Simulation summary

With r2SCAN meta-GGA, we obtain for the (010) surface of CdHfO3 in Pnma a surface energy of 1.3 J/m².

With r2SCAN meta-GGA, we obtain for a (11-22) slab of Fe3Mn3Si2Zr4 in P-6m2 a surface energy of 2.0 J/m².

Calculations on a (100) slab of Mo4N6Pt15Ti13 in Pm-3m with r2SCAN meta-GGA yield a surface energy of 2.0 J/m².

Calculations on a (1-10) slab of BFHO4V in P-1 with r2SCAN+U+rVV10 (remark: perhaps lowered by a distortion) yield a surface energy of 0.3 J/m².

Calculations on the (10-14) surface of Th2CSe in R-3m with r2SCAN+rVV10 yield a surface energy of 1.3 J/m².

Calculations on a (102) slab of BeMgSe2 in I-42d with r2SCAN meta-GGA yield a surface energy of 0.5 J/m².

Calculations on a (111) slab of FeHfSn in F-43m with r2SCAN meta-GGA yield a surface energy of 1.6 J/m².

With r2SCAN meta-GGA, we obtain for the (100) surface of Ba2LuBO2N2 in C2/m a surface energy of 0.9 J/m².

Calculations on a (010) slab of Mn2Os3Si in Immm with r2SCAN meta-GGA yield a surface energy of 2.7 J/m².

Calculations on a (10-1) slab of CaCu5O12V2 in C2 with r2SCAN meta-GGA yield a surface energy of 0.7 J/m².

With r2SCAN meta-GGA, we obtain for the (110) surface of MnTa2O6 in P42/mnm a surface energy of 1.0 J/m².

Calculations on the (11-21) surface of Cs2Au in P63/mmc with r2SCAN+rVV10 yield a surface energy of 0.1 J/m².

Calculations on a (101) slab of protactinium oxytribromide in C2/m with r2SCAN+rVV10 yield a surface energy of 0.1 J/m².

With r2SCAN meta-GGA, we obtain for a (100) slab of CoSb4Sc4 in P-43m a surface energy of 0.6 J/m².

Calculations on a (11-1) slab of Cu15Ir8O30Sc7 in C2/m with r2SCAN meta-GGA (remark: may be polar) yield a surface energy of 1.4 J/m².

Calculations on the (10-10) surface of AlNb2N3 in P63/mmc with r2SCAN meta-GGA yield a surface energy of 2.5 J/m².

With r2SCAN meta-GGA, we obtain for the (010) surface of MgZnSnGeN4 in Pc (another cut) a surface energy of 1.8 J/m².

With r2SCAN meta-GGA, we obtain for the (10-11) surface of Ca6RhCu5As6 in P-62m a surface energy of 1.1 J/m².

With r2SCAN+rVV10, we obtain for the (001) surface of Ge2SiSe4Br4 in P2221 a surface energy of 0.1 J/m².

Calculations on a (21-31) slab of Co3MnTa2 in R-3m with r2SCAN meta-GGA yield a surface energy of 2.9 J/m².

Calculations on the (10-10) surface of Sr3Ga2SnGe3O14 in P321 with r2SCAN meta-GGA yield a surface energy of 1.1 J/m².

With r2SCAN+rVV10, we obtain for a (110) slab of BeCd3Te4 in Pmn2_1 a surface energy of 0.4 J/m².

Calculations on the (011) surface of Ba3SnGe3Se in Pnma with r2SCAN meta-GGA (remark: perhaps lowered by a distortion) yield a surface energy of 0.5 J/m².

Calculations on a (100) slab of C15NSi16 in Pm with r2SCAN meta-GGA yield a surface energy of 2.3 J/m².